Calculated properties

Q: What does r2SCAN+rVV10 give for (Mg, Zr)-codoped AlN in the rocksalt structure (4.17% and 4.17% of cation sites, respectively) (fully relaxed Al44Mg2Zr2N48 supercell, one special quasi-random structure) (remark: not checked against measurements)?
A: The lattice parameter a is 4.081 Å.

Q: What does HSE06 on r2SCAN geometries give for an O vacancy holding one H (charge 0; as H on metal; the missing O was bonded to 2 In and 1 Ga; nearest metals Ga at 1.7 Å, In at 2.7 Å, Zn at 3.3 Å, Ga at 3.3 Å and In at 3.4 Å) in low-density non-crystalline InGaZnO4 (mass density 4.75 g/cm³) (remark: not checked against measurements; a learned potential made the glass)?
A: The standard deviation of the full EPR spectrum due to In, Ga and H hyperfine splittings is 743.6 mT, the rms EPR linewidth ΔB_rms (whole pattern, In, Ga and H hyperfine structure, top-contributing nucleus left out) is 9.8 mT and the normalized participation ratio of the spin density (~170-atom cell) is 0.016.

Q: What does DFT (r2SCAN) give for the strontium rhodium boride Sr3Rh8B6 (space group Fmmm) (r2SCAN-relaxed structure, a < b < c)?
A: The ballistic conductance per unit area across the (001) plane is 0.318 ×10¹⁵ S/m², the ballistic conductance per unit area across the (100) plane is 0.346 ×10¹⁵ S/m², the ballistic conductance per unit area across the (010) plane is 0.298 ×10¹⁵ S/m², the ballistic conductance per unit area across the (110) plane is 0.331 ×10¹⁵ S/m², the ballistic conductance per unit area across the (101) plane is 0.355 ×10¹⁵ S/m² and the ballistic conductance per unit area across the (011) plane is 0.339 ×10¹⁵ S/m².

Q: What does ωB97M-V/SMD//B3LYP-D4 give for Si–O bond cleavage in Si(OSiH3)2F-OSiH3 (SiO2 cluster model) by HO2⁻ in aqueous solution with the anion's O–O bond left intact (3 additional explicit water molecules, 1 M etchant, associative mechanism) (remark: this method missed its lab check)?
A: The ΔE_elec of the reactant complex vs. separated reactants is -46.8 kJ mol⁻¹, the electronic energy change from the separated reactants to the first transition state (forming the Si-O bond) is -48.2 kJ mol⁻¹, the ΔE_elec of the intermediate (adduct) vs. separated reactants is -94.4 kJ mol⁻¹, the ΔE(TS2, Si–O cleavage + H transfer) vs. separated reactants is -26.6 kJ mol⁻¹ and the electronic energy change from the isolated reactants to the product complex is -89.8 kJ mol⁻¹.

Q: What does RPBE ΔSCF on r2SCAN+rVV10 geometries give for a C atom (bonded to 2 C and N, and to Mo of the surface) of intact adsorbed aniline on pristine Mo(110) (surface coverage 0.89 nm⁻²) (remark: not checked against measurements)?
A: The core-level C 1s binding-energy shift (relative to C bonded to N and 2 C in gaseous aniline, after adding the adsorbate-free surface's work function) is -0.95 eV.

Task: estimate the optB88-vdW//r2SCAN+rVV10 result for the reaction Hf(NEtMe)4 → C12H31HfN4* + H* (by C-H scission; Hf(NEtMe)4 = tetrakis(ethylmethylamido)hafnium) at a full inhibitor layer of butanal (bound by butanal → C4H7O* + ½ H2; 3.8 per nm²) on bare Ru(0001) surface (1.57 nm² supercell) (remark: not checked against measurements; the inhibitors move aside, over an unknown barrier).
Answer: energy of the adsorbed products relative to the separated reactants -0.03 eV

Q: What does RPBE ΔSCF on r2SCAN+rVV10 geometries give for a Cl atom (bonded to Mo) of intact adsorbed MoO2Cl2 on pristine W(110) (surface coverage 0.88 nm⁻²) (remark: not checked against measurements; partly dissociated, with a bond stretched by over 18%; at best metastable, as a reacted form is lower)?
A: The Cl 2p3/2 XPS chemical shift referenced to Cl bonded to Mo in the free MoO2Cl2 molecule after addition of the adsorbate-free surface's work function is -3.86 eV.

Task: estimate the PBE0-D3(BJ)//ωB97X-D3(BJ) result for electron-impact cracking of ReS2 gas to ReS⁺ + S + 2e⁻ (remark: not checked against measurements).
Answer: thermochemical threshold at 0 K 13.05 eV

Task: estimate the HSE06-D3(BJ)//r2SCAN+rVV10 result for the reaction Ru(C6H6)(chd) → Ru(C6H6)* + chd (Ru(C6H6)(chd) = (benzene)(1,3-cyclohexadiene)ruthenium) on Cu2O(100) with 5.6 bridging OH per nm² (a model of copper's native oxide) (1.43 nm² cell) (remark: not checked against measurements).
Answer: overall reaction energy, separated reactants to separated products 1.82 eV

Task: estimate the transition-state theory on optB88-vdW//r2SCAN+rVV10 result for (2,4-dimethylpentadienyl)(ethylcyclopentadienyl)ruthenium adsorbed on a full inhibitor layer of butylphosphonic acid (bound by BuPO3H2 + OH* → PC4H10O3* + H2O; 0.7 per nm²) on SiOCH model surface of methylated a-SiO2 (2.8 Si-CH3/nm², 1.4 OH/nm²) (1.45 nm² supercell) (remark: not checked against measurements; one patch of a glass that a learned potential made; the slab may have a lower form; with estimated vibrations).
Answer: activation energy for molecular desorption from the Arrhenius equation at 250 °C 1.01 eV, log10 k_des (k_des in s⁻¹) for desorption of the intact molecule at 150 °C 6.8, log10 k_des (k_des in s⁻¹) for desorption of the intact molecule at 250 °C 9.1 and log10 k_des (k_des in s⁻¹) for desorption of the intact molecule at 350 °C 10.7

Q: What does r2SCAN+rVV10//rev-vdW-DF2 give for the reaction Rh(acac)3* → Rh(CH3C(O)CHC(CH2)O)(acac)2* + H* on Rh(111) precovered with 7.6 H per nm² (1.57 nm² cell, acac: acetylacetonate) (remark: the same calculation in rev-vdW-DF2 missed its lab check on clean surfaces' barriers; the slab's lower magnetic state isn't used)?
A: The E_TS − E_IS, with the adsorbed reactant as initial state is 0.56 eV and the transition-state destabilisation relative to the clean surface, both energies referenced to the gas (positive = less stable) is 0.43 eV.

Task: estimate the rev-vdW-DF2 result for the band of the bend of OH bonded to two Hf (the 3rd highest in wavenumber of 4 such; one mode per cell) at the reacting site before the step (O)2HfCl2* + H2O → (O)2HfCl(OH)* + HCl (earlier: HfCl4 binds at O-H and loses Cl as HCl, then the grafted group loses Cl as HCl to another O-H) on hydroxylated m-HfO2(-111) with 2.3 terminal and 2.3 bridging OH groups per nm² (cell area 1.3 nm²) (remark: not checked against measurements).
Answer: out-of-plane IR intensity per cell 18 km/mol

Q: What does ωB97M-V/SMD//B3LYP-D4 give for the aqueous cleavage of the Si-H bond of Si(OSiH3)3-H (a cluster model of silicon's native oxide) by HF with HCl (3 further explicit waters, etchant at 1 mol/L, its parts already together, an alternative to the lowest path found, direct path with no adduct) (remark: this method missed its lab check)?
A: The effective activation Gibbs energy at 25 °C (maximum rise above the lowest preceding minimum, reactants included) is 103.1 kJ mol⁻¹.

Q: What does HSE06-D3(BJ)//r2SCAN+rVV10 give for the etch step HBr(g) → Br (on 1 Al) + H (on 1 O) (HBr splitting its H-Br bond, starting over Al and O) on adsorbate-free amorphous Al2O3 (1.11 nm² surface cell) (remark: not checked against measurements; one patch of a glass that a learned potential made)?
A: The pre-reaction adsorption energy (negative = favorable) is -0.63 eV and the E(product) − E(separated reactants) is -2.44 eV.

Q: What does HISS give for N on Si's site in beta-Si3N4 (space group P63/m) (net spin 1 μB at charge 0 and 0 μB at charge -1, in a metastable form at charge 0) (remark: from an extrapolated curve; such barriers missed their lab check, and real ones can be far lower)?
A: The classical hole-capture energy barrier from the crossing of the configuration-coordinate curves, initial charge -1 is 0.49 eV.

Task: estimate the rev-vdW-DF2 result for the loss of one H atom from adsorbed CHOH to the Pt(111) surface, leaving COH* and H* (remark: this method missed its lab check).
Answer: E_TS − E_IS, with the adsorbed reactant as initial state 0.50 eV

Task: estimate the rev-vdW-DF2 result for Al(N(CH3)2)F2(ad) → AlF2(ad) + N(CH3)2(ad) on γ-TiAl(110) (Al termination) (remark: this method missed its lab check).
Answer: E_TS − E_IS, with the adsorbed reactant as initial state 0.97 eV and apparent activation energy relative to the gas-phase reactant -1.55 eV

Q: What does DD-PBE0 on HSE06 geometries give for a vacant phosphorus site (Va(P)) in 3C-GaP (charge -2, spin 1/2, about C2 symmetry, nucleus: Ga with 3 P at 2.41 to 2.57 Å and 1 Ga at 2.84 Å, with the most spin, mean of 2 alike) (remark: this charge is never the stable one)?
A: The local spin population from Voronoi analysis is 0.151 electrons.

Q: What does HSE06 on r2SCAN geometries give for slip by 1/2[110] on the (001) plane in aluminum phosphide AlP (space group F-43m) (d = 1.37 Å between the atomic planes on either side of the cut) (remark: not checked against measurements)?
A: The unstable SFE with out-of-plane relaxation only is 2804 mJ/m².

Q: What does scalar-relativistic CCSD(T) give for an isolated pair of neutral V and Sr atoms (lowest electronic state found, head-on collision, by centre-of-mass energy) (remark: not checked against measurements; less sure, as one determinant describes the pair poorly)?
A: The r_min(E = 1 eV) is 2.286 Å, the r_min(E = 3 eV) is 1.932 Å, the r_min(E = 10 eV) is 1.614 Å and the r_min(E = 30 eV) is 1.343 Å.

Task: estimate the hybrid DFT (HSE06) result for an O vacancy holding one H in amorphous In-Ga-Zn oxide (In:Ga:Zn = 1:2:1) (mean over 7 sites with 1 In + 2 Ga around the site) (remark: a learned potential made the glass; not checked against measurements).
Answer: ΔE per H for filling the vacancy from H2(g), q = 0 (empty) → +1 (filled), E_F = E_CBM (negative = favorable) -0.28 eV

Task: estimate the DD-PBE0 on HSE06 geometries result for the zinc–arsenic complex (Zn(Si)–As(Si)) in diamond cubic Si (space group Fd-3m) (charge 0, spin 1/2, about Cs symmetry, nucleus: Si with 1 Zn at 2.34 Å and 3 Si at 2.34 Å, 3.96 Å from the atom with the most spin).
Answer: local spin population from Voronoi analysis 0.008 electrons

Q: What does PBE0-D3(BJ)//ωB97X-D3(BJ) give for the dipolar dissociation (DD) channel e⁻ + Ru(CO)3(PF3) → [PF3]⁻ + [Ru(CO)3]⁺ + e⁻ (gas phase) (remark: not checked against measurements)?
A: The thermochemical threshold at 0 K is 9.43 eV.

Q: What does LAK on r2SCAN geometries give for a Ga atom (neighbours O at 1.80, 1.83, 1.89 and 1.93 Å; nearest metal Ga at 3.06 Å; 4.47 Å from the defect) at interstitial H (charge 0; as H on metal; nearest metals Ga at 2.2 Å, In at 2.8 Å, Ga at 2.8 Å, Ga at 3.0 Å and Ga at 3.1 Å) in amorphous indium-gallium oxide (1:5 In:Ga) (remark: a learned potential made the glass; the structure isn't a minimum in HSE06; this form is never the stable one in HSE06)?
A: The s-orbital spin population in the atom's PAW sphere is 0.001 electrons, the p spin population ρ_p inside the atom's PAW sphere is 0.003 electrons and the d contribution to the atomic spin moment inside the PAW sphere is 0.001 electrons.